Relaxed structures from a DFT study of As on N's site next to P on N's site in GaN (P63mc)

They can include metastable forms and reference structures, such as a clean host or a free molecule. Learned potentials proposed many of the starting structures, and made any amorphous part.

A periodic cell (AsGa150N148P, charge +2), relaxed in HSE06:
300
Lattice="15.9242 0 0 -7.9621 13.7908 0 0 0 15.534" pbc="T T T"
Ga -0.003 1.797 0
Ga 3.188 1.798 0.001
Ga 1.597 4.427 0.012
Ga -1.608 4.54 0
Ga 4.789 4.548 0
Ga -3.161 7.346 0.01
Ga 6.346 7.347 0.008
Ga -3.212 12.906 0
Ga 6.393 12.898 0
Ga -0.045 13.002 0.007
Ga 3.239 13.015 0.003
Ga 0.028 7.007 0.142
Ga 3.153 7.055 0.122
Ga -1.746 10.28 0.111
Ga 4.9 10.255 0.092
Ga 1.641 10.716 0.429
N 6.362 1.845 1.949
N 12.746 1.844 1.949
N 9.554 1.855 1.948
N 7.958 4.604 1.949
N 11.15 4.604 1.949
N 9.554 7.357 1.947
N -4.772 10.106 1.945
N 7.955 10.106 1.944
N -6.37 12.856 1.948
N 0 1.816 1.951
N 3.184 1.817 1.952
N -1.589 4.583 1.954
N 1.593 4.554 1.965
N 4.773 4.585 1.953
N 0.008 7.297 2.043
N 3.174 7.305 2.032
N -3.174 7.353 1.959
N 6.358 7.354 1.957
N -1.596 10.125 2
N 4.775 10.122 1.989
N -3.18 12.867 1.951
N 0.003 12.892 1.967
N 3.18 12.891 1.964
N 6.364 12.865 1.951
N 1.598 10.203 2.199
Ga 1.592 0.903 2.593
Ga 4.778 0.918 2.596
Ga 14.33 0.917 2.596
Ga 7.957 0.959 2.598
Ga 11.151 0.958 2.598
Ga -0.007 3.648 2.601
Ga 3.192 3.648 2.601
Ga 6.372 3.68 2.595
Ga 9.554 3.695 2.59
Ga 12.735 3.679 2.595
Ga -1.617 6.402 2.636
Ga 4.798 6.405 2.629
Ga 7.964 6.437 2.589
Ga 11.143 6.437 2.589
Ga -3.203 9.18 2.617
Ga -0.014 9.167 2.629
Ga 3.203 9.165 2.639
Ga 6.384 9.181 2.611
Ga 9.553 9.19 2.588
Ga -4.778 11.947 2.591
Ga 7.961 11.947 2.59
Ga -1.59 11.984 2.631
Ga 4.774 11.979 2.625
Ga 1.595 6.367 2.673
Ga 1.59 12.083 2.76
N 1.592 0.911 4.541
N 4.78 0.917 4.543
N 7.961 0.936 4.543
N 11.147 0.935 4.543
N 14.328 0.916 4.542
N -0.005 3.664 4.546
N 3.189 3.664 4.546
N 6.372 3.68 4.541
N 9.554 3.686 4.539
N 12.736 3.679 4.542
N 7.964 6.439 4.538
N 11.143 6.438 4.537
N 6.371 9.192 4.549
N 9.554 9.194 4.535
N -4.777 11.949 4.537
N 7.961 11.948 4.537
N -1.604 6.423 4.568
N 1.593 6.412 4.594
N 4.787 6.424 4.563
N -3.188 9.192 4.552
N -0.006 9.184 4.566
N 3.192 9.184 4.572
N -1.59 11.96 4.562
N 1.592 11.994 4.649
N 4.774 11.958 4.557
Ga 0 1.827 5.182
Ga 3.184 1.827 5.183
Ga 6.365 1.848 5.184
Ga 12.743 1.847 5.184
Ga 9.554 1.854 5.185
Ga -1.595 4.581 5.189
Ga 1.592 4.562 5.194
Ga 4.779 4.583 5.188
Ga 7.962 4.602 5.18
Ga 11.145 4.601 5.18
Ga -0.008 7.339 5.193
Ga 3.194 7.338 5.194
Ga -3.196 7.35 5.187
Ga 6.378 7.351 5.186
Ga 9.554 7.356 5.179
Ga -4.785 10.115 5.181
Ga -1.6 10.116 5.188
Ga 1.592 10.115 5.188
Ga 4.786 10.117 5.189
Ga 7.967 10.114 5.18
Ga -6.37 12.866 5.179
Ga -3.196 12.875 5.185
Ga -0.024 12.909 5.216
Ga 3.209 12.907 5.215
Ga 6.379 12.874 5.184
N 0.001 1.831 7.13
N 3.183 1.831 7.13
N 6.366 1.844 7.132
N 9.554 1.848 7.133
N 12.742 1.844 7.132
N -1.592 4.586 7.132
N 1.592 4.573 7.132
N 4.776 4.588 7.132
N 7.961 4.601 7.13
N 11.147 4.601 7.13
N -0.006 7.345 7.134
N 3.191 7.345 7.133
N -3.193 7.353 7.129
N 6.375 7.354 7.129
N 9.554 7.357 7.129
N -4.784 10.115 7.127
N -1.602 10.12 7.133
N 1.592 10.12 7.139
N 4.787 10.12 7.132
N 7.967 10.115 7.127
N -6.37 12.867 7.128
N -3.194 12.874 7.129
N -0.016 12.896 7.142
N 3.201 12.895 7.142
N 6.377 12.874 7.129
Ga -1.607 6.423 7.75
Ga 1.594 6.413 7.732
Ga -0.012 9.188 7.738
Ga 3.198 9.187 7.735
Ga 1.592 11.987 7.723
Ga 1.592 0.913 7.765
Ga 4.776 0.921 7.767
Ga 7.959 0.941 7.776
Ga 11.149 0.94 7.775
Ga 14.332 0.92 7.766
Ga -0.003 3.665 7.768
Ga 3.188 3.665 7.769
Ga 6.371 3.68 7.769
Ga 9.554 3.687 7.767
Ga 12.736 3.679 7.768
Ga 4.79 6.424 7.755
Ga 7.965 6.437 7.769
Ga 11.142 6.436 7.769
Ga -3.199 9.19 7.751
Ga 6.382 9.19 7.755
Ga 9.554 9.193 7.768
Ga -4.781 11.951 7.767
Ga -1.602 11.966 7.756
Ga 4.786 11.964 7.759
Ga 7.965 11.951 7.766
N 1.592 0.912 9.717
N 4.778 0.921 9.717
N 7.961 0.939 9.724
N 11.148 0.939 9.723
N 14.331 0.92 9.717
N -0.004 3.667 9.718
N 3.189 3.667 9.718
N 6.372 3.682 9.719
N 9.554 3.69 9.719
N 12.736 3.681 9.719
N -1.611 6.42 9.695
N 1.595 6.403 9.672
N 4.792 6.422 9.701
N 7.962 6.44 9.721
N 11.145 6.44 9.721
N -3.203 9.187 9.7
N -0.015 9.186 9.697
N 3.203 9.184 9.689
N 6.385 9.188 9.704
N 9.554 9.194 9.721
N -4.777 11.949 9.72
N 7.961 11.949 9.72
N -1.595 11.974 9.701
N 1.593 12.011 9.659
N 4.779 11.97 9.705
Ga 1.6 10.167 10.171
Ga 0.001 1.83 10.35
Ga 3.183 1.831 10.35
Ga -1.594 4.588 10.348
Ga 1.593 4.573 10.343
Ga 4.778 4.589 10.35
Ga 0.001 7.304 10.264
Ga 3.183 7.314 10.277
Ga -3.185 7.352 10.346
Ga 6.369 7.353 10.347
Ga -1.63 10.136 10.272
Ga 4.808 10.131 10.284
Ga -3.191 12.879 10.348
Ga -0.003 12.892 10.334
Ga 3.188 12.893 10.334
Ga 6.375 12.878 10.348
Ga 6.364 1.848 10.351
Ga 12.744 1.847 10.35
Ga 9.554 1.856 10.353
Ga 7.961 4.603 10.353
Ga 11.147 4.603 10.353
Ga 9.554 7.355 10.354
Ga -4.783 10.113 10.351
Ga 7.966 10.113 10.351
Ga -6.37 12.868 10.351
N 1.6 10.209 12.089
N 0.011 7.307 12.213
N 3.17 7.318 12.23
N -1.62 10.142 12.23
N 4.798 10.138 12.243
N 0.002 1.824 12.302
N 3.182 1.824 12.302
N 6.362 1.849 12.303
N 12.747 1.849 12.302
N 9.554 1.859 12.307
N -1.586 4.593 12.304
N 1.592 4.57 12.296
N 4.77 4.595 12.305
N 7.958 4.609 12.307
N 11.15 4.609 12.307
N -3.169 7.359 12.309
N 6.354 7.359 12.31
N 9.554 7.356 12.31
N -4.772 10.108 12.311
N 7.956 10.108 12.311
N -6.37 12.86 12.306
N -3.185 12.872 12.304
N -0.003 12.893 12.299
N 3.189 12.895 12.298
N 6.37 12.872 12.304
Ga 0.02 9.21 12.504
Ga 3.163 9.212 12.574
Ga 1.592 0.908 12.937
Ga 4.778 0.922 12.933
Ga 7.959 0.949 12.93
Ga 14.331 0.921 12.933
Ga 11.15 0.951 12.928
Ga -0.002 3.657 12.934
Ga 3.187 3.657 12.934
Ga 6.368 3.686 12.934
Ga 9.554 3.699 12.939
Ga 12.739 3.686 12.933
Ga -1.578 6.429 12.926
Ga 1.591 6.4 12.922
Ga 4.762 6.431 12.928
Ga 7.956 6.444 12.94
Ga 11.152 6.444 12.941
Ga -3.17 9.197 12.919
Ga 6.355 9.196 12.92
Ga 9.554 9.192 12.932
Ga -4.776 11.95 12.935
Ga 7.96 11.949 12.935
Ga -1.589 11.966 12.915
Ga 1.594 11.985 12.898
Ga 4.774 11.966 12.916
As 0.381 9.125 14.805
P 2.797 9.131 14.821
N 1.592 0.894 14.894
N 4.786 0.922 14.889
N 14.322 0.918 14.889
N 7.95 0.998 14.886
N 11.16 1.005 14.883
N -0.023 3.616 14.892
N 3.211 3.615 14.891
N 6.379 3.689 14.888
N 9.554 3.719 14.892
N 12.727 3.687 14.886
N 1.597 6.217 14.898
N -1.598 6.381 14.896
N 4.777 6.391 14.897
N 7.948 6.46 14.897
N 11.161 6.46 14.897
N -3.134 9.203 14.894
N 6.318 9.202 14.893
N 9.552 9.193 14.89
N -4.771 11.943 14.894
N 7.955 11.942 14.893
N -1.593 12.011 14.889
N 4.774 12.003 14.889
N 1.6 12.204 14.877
Ga 6.356 1.871 15.532
Ga 9.554 1.892 15.529
Ga 12.755 1.871 15.532
Ga 7.959 4.618 15.531
Ga 11.149 4.617 15.53
Ga 9.554 7.354 15.531
Ga -4.79 10.112 15.531
Ga 7.968 10.111 15.531
Ga -6.371 12.855 15.531

A periodic cell (AsGa150N148P, charge +1, net moment 1 μB), relaxed in HSE06:
300
Lattice="15.9242 0 0 -7.9621 13.7908 0 0 0 15.534" pbc="T T T"
Ga -0.001 1.812 0.001
Ga 3.185 1.814 0.002
Ga 6.362 1.857 -0.001
Ga 12.747 1.855 -0.001
Ga -1.616 4.537 0.001
Ga 1.597 4.459 0.009
Ga 4.797 4.548 0
Ga -3.173 7.35 0.006
Ga 6.358 7.351 0.003
Ga -4.814 10.118 0.002
Ga 7.991 10.117 0.001
Ga -6.371 12.869 0
Ga -3.221 12.918 0.003
Ga 6.401 12.908 0.002
Ga -0.039 12.959 0.009
Ga 3.232 12.967 0.007
Ga 0.017 7.037 0.127
Ga 3.164 7.087 0.108
Ga 4.957 10.24 0.089
Ga -1.806 10.272 0.113
Ga 1.634 10.536 0.302
N 9.554 7.357 1.949
N 0.001 1.826 1.953
N 3.183 1.826 1.954
N 6.364 1.843 1.952
N 9.555 1.849 1.95
N 12.745 1.842 1.952
N -1.594 4.582 1.956
N 1.593 4.563 1.964
N 4.778 4.584 1.955
N 7.96 4.6 1.951
N 11.148 4.6 1.95
N 0.005 7.297 2.04
N 3.178 7.306 2.03
N -3.18 7.356 1.959
N 6.364 7.356 1.957
N -4.782 10.113 1.953
N -1.627 10.138 2.02
N 4.807 10.133 2.008
N 7.966 10.113 1.952
N -6.37 12.867 1.951
N -3.19 12.877 1.956
N -0.004 12.889 1.967
N 3.188 12.888 1.965
N 6.374 12.875 1.955
N 1.597 10.184 2.143
Ga 1.592 0.912 2.594
Ga 4.776 0.924 2.597
Ga 7.958 0.947 2.595
Ga 11.15 0.946 2.596
Ga 14.333 0.922 2.596
Ga -0.006 3.657 2.599
Ga 3.191 3.658 2.599
Ga 6.374 3.678 2.594
Ga 9.554 3.688 2.589
Ga 12.733 3.675 2.595
Ga -1.618 6.407 2.629
Ga 4.799 6.411 2.622
Ga 7.965 6.436 2.587
Ga 11.142 6.435 2.587
Ga -3.212 9.183 2.622
Ga -0.021 9.178 2.605
Ga 3.21 9.178 2.614
Ga 6.393 9.185 2.616
Ga 9.553 9.191 2.594
Ga -4.78 11.953 2.593
Ga -1.599 11.986 2.63
Ga 4.783 11.98 2.622
Ga 7.964 11.952 2.593
Ga 1.596 6.381 2.664
Ga 1.592 12.044 2.701
N 1.592 0.916 4.544
N 4.779 0.921 4.545
N 7.961 0.934 4.543
N 11.147 0.933 4.543
N 14.33 0.921 4.545
N -0.004 3.669 4.546
N 3.189 3.669 4.546
N 6.373 3.679 4.543
N 9.554 3.683 4.541
N 12.735 3.678 4.543
N 7.966 6.436 4.538
N 11.142 6.435 4.538
N 9.554 9.193 4.541
N -4.779 11.952 4.542
N 7.963 11.951 4.542
N -1.606 6.424 4.565
N 1.594 6.416 4.59
N 4.79 6.425 4.56
N -3.195 9.19 4.56
N -0.008 9.187 4.553
N 3.194 9.187 4.558
N 6.378 9.19 4.556
N -1.594 11.964 4.565
N 1.592 11.985 4.613
N 4.778 11.963 4.56
Ga 0 1.832 5.183
Ga 3.184 1.833 5.183
Ga 6.367 1.845 5.184
Ga 9.554 1.85 5.183
Ga 12.741 1.844 5.184
Ga -1.596 4.583 5.187
Ga 1.592 4.57 5.191
Ga 4.78 4.586 5.186
Ga 7.963 4.6 5.18
Ga 11.145 4.599 5.18
Ga -3.198 7.349 5.186
Ga -0.009 7.345 5.182
Ga 3.196 7.344 5.184
Ga 6.38 7.35 5.185
Ga 9.554 7.354 5.18
Ga -4.786 10.117 5.184
Ga -1.6 10.117 5.179
Ga 1.592 10.115 5.171
Ga 4.787 10.117 5.18
Ga 7.969 10.116 5.183
Ga -6.37 12.87 5.181
Ga -3.196 12.878 5.185
Ga -0.014 12.9 5.202
Ga 3.201 12.898 5.201
Ga 6.379 12.877 5.184
N 0 1.834 7.132
N 3.184 1.834 7.132
N 6.368 1.842 7.133
N 9.554 1.845 7.133
N 12.741 1.842 7.133
N -1.593 4.586 7.131
N 1.592 4.576 7.131
N 4.778 4.588 7.131
N 7.962 4.599 7.131
N 11.146 4.599 7.131
N -0.007 7.347 7.127
N 3.193 7.346 7.126
N -3.194 7.351 7.128
N 6.377 7.352 7.128
N 9.554 7.356 7.131
N -4.785 10.117 7.129
N -1.602 10.119 7.127
N 1.592 10.118 7.126
N 4.788 10.12 7.126
N 7.968 10.117 7.129
N -6.37 12.871 7.13
N -3.195 12.877 7.13
N -0.011 12.892 7.134
N 3.197 12.89 7.134
N 6.378 12.876 7.13
Ga -1.606 6.425 7.749
Ga 1.594 6.418 7.728
Ga -3.199 9.19 7.748
Ga -0.01 9.19 7.733
Ga 3.197 9.189 7.731
Ga -1.599 11.966 7.75
Ga 1.593 11.979 7.724
Ga 1.592 0.916 7.767
Ga 4.776 0.922 7.768
Ga 7.96 0.934 7.774
Ga 11.148 0.933 7.774
Ga 14.332 0.921 7.768
Ga -0.003 3.669 7.769
Ga 3.187 3.669 7.769
Ga 6.372 3.679 7.77
Ga 9.554 3.683 7.769
Ga 12.736 3.678 7.769
Ga 4.789 6.426 7.753
Ga 7.966 6.435 7.77
Ga 11.142 6.435 7.771
Ga 6.381 9.19 7.752
Ga 9.554 9.193 7.769
Ga -4.781 11.953 7.768
Ga 4.784 11.964 7.753
Ga 7.965 11.953 7.768
N 1.592 0.916 9.718
N 4.777 0.923 9.718
N 7.961 0.932 9.723
N 11.147 0.932 9.723
N 14.331 0.921 9.718
N -0.004 3.671 9.718
N 3.189 3.671 9.718
N 6.373 3.679 9.72
N 9.554 3.684 9.721
N 12.735 3.678 9.72
N -1.612 6.42 9.693
N 1.596 6.407 9.668
N 4.793 6.423 9.699
N 7.963 6.437 9.722
N 11.145 6.437 9.723
N -3.206 9.185 9.694
N -0.016 9.187 9.689
N 3.204 9.185 9.682
N 6.388 9.186 9.698
N 9.554 9.192 9.72
N -4.778 11.952 9.719
N -1.596 11.975 9.694
N 1.593 12.001 9.662
N 4.78 11.971 9.698
N 7.962 11.952 9.719
Ga 1.6 10.157 10.191
Ga 1.593 4.581 10.345
Ga 0 7.309 10.266
Ga 3.184 7.319 10.279
Ga -3.186 7.353 10.348
Ga 6.37 7.354 10.349
Ga -1.632 10.135 10.27
Ga 4.81 10.131 10.284
Ga -3.19 12.878 10.35
Ga -0.002 12.883 10.34
Ga 3.188 12.884 10.341
Ga 0.001 1.834 10.352
Ga 3.183 1.834 10.352
Ga 6.367 1.844 10.354
Ga 9.554 1.848 10.356
Ga 12.742 1.843 10.353
Ga -1.596 4.589 10.35
Ga 4.779 4.591 10.351
Ga 7.962 4.6 10.356
Ga 11.146 4.6 10.356
Ga 9.554 7.355 10.356
Ga -4.783 10.114 10.35
Ga 7.966 10.114 10.35
Ga -6.37 12.87 10.353
Ga 6.374 12.877 10.35
N 1.6 10.188 12.109
N 0.007 7.303 12.207
N 3.174 7.315 12.224
N -1.635 10.143 12.213
N 4.813 10.139 12.227
N 0.002 1.83 12.303
N 3.183 1.83 12.302
N 6.366 1.843 12.304
N 9.554 1.848 12.309
N 12.743 1.842 12.304
N -1.591 4.591 12.303
N 1.592 4.577 12.297
N 4.775 4.593 12.304
N 7.96 4.603 12.308
N 11.148 4.604 12.308
N -3.173 7.359 12.309
N 6.359 7.358 12.31
N 9.554 7.355 12.31
N -4.779 10.113 12.305
N 7.963 10.113 12.305
N -6.37 12.867 12.306
N -3.189 12.875 12.303
N -0.004 12.88 12.302
N 3.189 12.881 12.301
N 6.373 12.874 12.303
Ga 0.011 9.205 12.539
Ga 3.172 9.207 12.61
Ga 1.592 0.914 12.939
Ga 4.776 0.923 12.936
Ga 7.959 0.933 12.937
Ga 11.149 0.933 12.935
Ga 14.332 0.921 12.936
Ga -0.002 3.664 12.936
Ga 3.187 3.665 12.935
Ga 6.37 3.681 12.938
Ga 9.554 3.689 12.942
Ga 12.738 3.679 12.937
Ga -1.58 6.429 12.931
Ga 1.591 6.415 12.924
Ga 4.765 6.432 12.934
Ga 7.957 6.441 12.943
Ga 11.151 6.441 12.944
Ga -3.18 9.201 12.925
Ga 6.365 9.2 12.927
Ga 9.554 9.193 12.933
Ga -4.778 11.952 12.937
Ga -1.597 11.958 12.926
Ga 1.593 11.966 12.917
Ga 4.781 11.957 12.927
Ga 7.962 11.952 12.938
As 0.091 9.163 14.832
N 1.593 0.907 14.895
N 4.777 0.936 14.89
N 14.331 0.93 14.891
N 7.952 0.971 14.891
N 11.157 0.975 14.889
N -0.02 3.631 14.893
N 3.208 3.63 14.892
N 6.384 3.676 14.89
N 9.554 3.7 14.895
N 12.721 3.671 14.889
N 1.597 6.252 14.895
N -1.616 6.364 14.897
N 4.794 6.377 14.898
N 7.956 6.445 14.898
N 11.153 6.446 14.898
N -3.217 9.201 14.893
P 3.098 9.172 14.85
N 6.402 9.199 14.892
N 9.553 9.188 14.888
N -4.781 11.952 14.896
N -1.627 12.025 14.895
N 4.807 12.014 14.895
N 7.965 11.951 14.896
N 1.598 12.15 14.888
Ga 9.554 1.868 15.53
Ga 7.962 4.607 15.531
Ga 11.146 4.606 15.531
Ga 9.554 7.352 15.531

A periodic cell (AsGa150N148P), relaxed in HSE06:
300
Lattice="15.9242 0 0 -7.9621 13.7908 0 0 0 15.534" pbc="T T T"
Ga 0.001 1.825 0.003
Ga 3.184 1.826 0.003
Ga 6.367 1.846 -0.001
Ga 12.743 1.845 0
Ga -1.621 4.54 0.002
Ga 1.597 4.482 0.008
Ga 4.802 4.55 0.001
Ga -3.181 7.358 0.001
Ga 6.367 7.358 -0.001
Ga -4.838 10.122 0.005
Ga 8.013 10.121 0.005
Ga -6.371 12.88 0.002
Ga -3.226 12.924 0.004
Ga -0.035 12.92 0.005
Ga 3.227 12.93 0.004
Ga 6.407 12.916 0.003
Ga 0.011 7.071 0.11
Ga 3.172 7.118 0.094
Ga 5.018 10.229 0.085
Ga -1.86 10.251 0.101
Ga 1.634 10.415 0.218
N 0.002 1.832 1.956
N 3.183 1.833 1.956
N 6.366 1.84 1.954
N 9.555 1.843 1.951
N 12.744 1.84 1.954
N -1.597 4.581 1.958
N 1.593 4.568 1.965
N 4.782 4.583 1.957
N 7.962 4.597 1.953
N 11.147 4.596 1.952
N 0.002 7.296 2.037
N 3.183 7.305 2.027
N -3.184 7.356 1.959
N 6.37 7.356 1.958
N 9.554 7.357 1.951
N -4.791 10.118 1.961
N -1.649 10.143 2.029
N 4.829 10.139 2.019
N 7.974 10.118 1.96
N -6.37 12.875 1.955
N -3.196 12.884 1.959
N -0.007 12.882 1.966
N 3.193 12.884 1.965
N 6.38 12.882 1.959
N 1.6 10.168 2.113
Ga 1.592 0.918 2.595
Ga 4.775 0.926 2.598
Ga 7.96 0.934 2.591
Ga 11.15 0.935 2.593
Ga 14.334 0.925 2.597
Ga -0.006 3.664 2.598
Ga 3.191 3.665 2.599
Ga 6.376 3.674 2.594
Ga 9.554 3.681 2.589
Ga 12.733 3.673 2.595
Ga -1.617 6.412 2.621
Ga 4.799 6.415 2.615
Ga 7.966 6.434 2.586
Ga 11.143 6.434 2.586
Ga -3.218 9.186 2.625
Ga -0.023 9.188 2.579
Ga 3.213 9.187 2.591
Ga 6.4 9.187 2.62
Ga 9.553 9.191 2.599
Ga -4.782 11.956 2.595
Ga -1.604 11.982 2.624
Ga 4.789 11.978 2.619
Ga 7.966 11.956 2.595
Ga 1.596 6.392 2.655
Ga 1.593 12.015 2.665
N 1.592 0.92 4.547
N 4.778 0.924 4.547
N 7.962 0.932 4.542
N 11.147 0.931 4.543
N 14.331 0.923 4.547
N -0.003 3.672 4.547
N 3.189 3.672 4.548
N 6.374 3.677 4.545
N 9.554 3.68 4.542
N 12.735 3.676 4.545
N 7.967 6.433 4.539
N 11.141 6.432 4.539
N -0.011 9.189 4.542
N 3.198 9.188 4.549
N 9.554 9.191 4.548
N -4.78 11.954 4.546
N 7.964 11.953 4.546
N -1.608 6.424 4.563
N 1.594 6.419 4.586
N 4.792 6.425 4.559
N -3.2 9.188 4.565
N 6.384 9.188 4.562
N -1.596 11.967 4.565
N 1.593 11.98 4.592
N 4.781 11.965 4.562
Ga 0 1.836 5.184
Ga 3.185 1.836 5.185
Ga 6.37 1.843 5.184
Ga 9.554 1.845 5.182
Ga 12.74 1.842 5.184
Ga -1.596 4.586 5.186
Ga 1.593 4.576 5.19
Ga 4.781 4.588 5.185
Ga 7.964 4.597 5.18
Ga 11.144 4.597 5.181
Ga -3.198 7.348 5.186
Ga -0.01 7.35 5.173
Ga 3.197 7.349 5.176
Ga 6.381 7.349 5.185
Ga 9.554 7.352 5.181
Ga -4.787 10.117 5.186
Ga -1.6 10.116 5.171
Ga 1.592 10.112 5.156
Ga 4.787 10.117 5.174
Ga 7.97 10.117 5.186
Ga -6.37 12.873 5.183
Ga -3.194 12.879 5.185
Ga -0.009 12.893 5.192
Ga 3.196 12.892 5.192
Ga 6.378 12.878 5.185
N 0.001 1.836 7.134
N 3.184 1.836 7.134
N 6.369 1.841 7.134
N 9.555 1.843 7.134
N 12.74 1.841 7.134
N -1.594 4.587 7.131
N 1.593 4.578 7.13
N 4.779 4.588 7.132
N 7.963 4.597 7.133
N 11.146 4.597 7.133
N -3.195 7.35 7.128
N -0.007 7.348 7.121
N 3.194 7.347 7.121
N 6.378 7.351 7.129
N 9.554 7.354 7.133
N -4.786 10.119 7.131
N -1.603 10.119 7.122
N 1.593 10.117 7.116
N 4.789 10.12 7.123
N 7.969 10.118 7.132
N -6.37 12.873 7.132
N -3.195 12.878 7.13
N -0.008 12.888 7.128
N 3.195 12.887 7.129
N 6.378 12.877 7.131
Ga -1.604 6.427 7.749
Ga 1.594 6.423 7.727
Ga -3.197 9.19 7.747
Ga -0.008 9.191 7.729
Ga 3.195 9.191 7.728
Ga -1.598 11.964 7.747
Ga 1.593 11.973 7.726
Ga 1.592 0.919 7.769
Ga 4.777 0.922 7.77
Ga 7.962 0.929 7.774
Ga 11.148 0.928 7.774
Ga 14.333 0.922 7.77
Ga -0.002 3.672 7.77
Ga 3.187 3.672 7.77
Ga 6.372 3.677 7.771
Ga 9.554 3.68 7.771
Ga 12.736 3.677 7.771
Ga 4.788 6.428 7.754
Ga 7.966 6.434 7.773
Ga 11.143 6.434 7.773
Ga 6.381 9.19 7.751
Ga 9.554 9.193 7.77
Ga -4.781 11.955 7.769
Ga 4.783 11.963 7.751
Ga 7.965 11.954 7.769
N 1.592 0.919 9.719
N 4.777 0.924 9.719
N 7.962 0.927 9.723
N 11.147 0.927 9.723
N 14.332 0.923 9.719
N -0.003 3.674 9.719
N 3.189 3.674 9.719
N 6.373 3.677 9.721
N 9.554 3.68 9.722
N 12.735 3.677 9.721
N -1.612 6.422 9.693
N 1.596 6.411 9.666
N 4.794 6.424 9.699
N 7.964 6.435 9.724
N 11.145 6.435 9.724
N -3.208 9.185 9.69
N -0.016 9.188 9.681
N 3.204 9.186 9.676
N 6.389 9.186 9.695
N 9.554 9.191 9.719
N -4.778 11.954 9.718
N -1.596 11.975 9.69
N 1.593 11.993 9.664
N 4.781 11.971 9.695
N 7.963 11.954 9.718
Ga 1.599 10.148 10.208
Ga 1.593 4.588 10.348
Ga 0 7.316 10.272
Ga 3.185 7.325 10.285
Ga -1.63 10.133 10.274
Ga 4.809 10.129 10.287
Ga -0.002 12.876 10.345
Ga 3.187 12.877 10.346
Ga 0.001 1.837 10.355
Ga 3.184 1.837 10.355
Ga 6.369 1.841 10.357
Ga 9.555 1.843 10.36
Ga 12.74 1.84 10.356
Ga -1.596 4.592 10.353
Ga 4.78 4.593 10.354
Ga 7.963 4.598 10.359
Ga 11.146 4.598 10.359
Ga -3.185 7.356 10.352
Ga 6.37 7.356 10.353
Ga 9.554 7.355 10.36
Ga -4.782 10.114 10.351
Ga 7.966 10.114 10.351
Ga -6.37 12.872 10.356
Ga -3.188 12.877 10.352
Ga 6.373 12.876 10.353
N 1.601 10.174 12.121
N 0.006 7.304 12.208
N 3.178 7.315 12.224
N -1.645 10.144 12.204
N 4.823 10.139 12.22
N 0.002 1.835 12.304
N 3.183 1.835 12.304
N 6.369 1.84 12.306
N 9.554 1.84 12.311
N 12.741 1.839 12.305
N -1.593 4.592 12.304
N 1.593 4.583 12.298
N 4.778 4.593 12.306
N 7.962 4.6 12.31
N 11.147 4.6 12.31
N -3.176 7.359 12.31
N 6.362 7.359 12.311
N 9.555 7.354 12.311
N -4.784 10.118 12.3
N 7.967 10.118 12.3
N -6.37 12.873 12.307
N -3.192 12.878 12.303
N -0.005 12.871 12.304
N 3.191 12.873 12.303
N 6.376 12.877 12.303
Ga 0.004 9.205 12.588
Ga 3.179 9.207 12.65
Ga 1.593 0.919 12.941
Ga 4.776 0.923 12.939
Ga 7.96 0.92 12.943
Ga 11.149 0.922 12.941
Ga 14.333 0.922 12.939
Ga -0.001 3.671 12.939
Ga 3.187 3.671 12.938
Ga 6.372 3.677 12.941
Ga 9.554 3.681 12.946
Ga 12.737 3.677 12.94
Ga -1.581 6.434 12.939
Ga 1.591 6.426 12.929
Ga 4.766 6.435 12.94
Ga 7.958 6.439 12.947
Ga 11.152 6.439 12.948
Ga -3.187 9.204 12.936
Ga 6.372 9.203 12.937
Ga 9.554 9.195 12.937
Ga -1.602 11.95 12.935
Ga -4.779 11.954 12.94
Ga 1.594 11.951 12.932
Ga 4.786 11.951 12.936
Ga 7.964 11.953 12.94
N 1.593 0.918 14.896
N 4.77 0.944 14.891
N 14.338 0.94 14.892
N 7.953 0.951 14.895
N 11.158 0.956 14.893
N -0.017 3.641 14.895
N 3.205 3.64 14.894
N 6.388 3.666 14.892
N 9.554 3.685 14.897
N 12.719 3.662 14.891
N 1.599 6.272 14.894
N -1.628 6.355 14.899
N 4.806 6.369 14.9
N 7.961 6.434 14.9
N 11.148 6.435 14.9
N -3.295 9.198 14.893
As -0.039 9.191 14.859
P 3.24 9.194 14.871
N 6.472 9.196 14.892
N 9.55 9.184 14.887
N -4.79 11.961 14.899
N -1.651 12.031 14.898
N 4.831 12.021 14.898
N 7.973 11.96 14.898
N 1.601 12.118 14.893
Ga 9.554 1.85 15.529
Ga 7.965 4.599 15.532
Ga 11.144 4.599 15.531
Ga 9.554 7.352 15.529
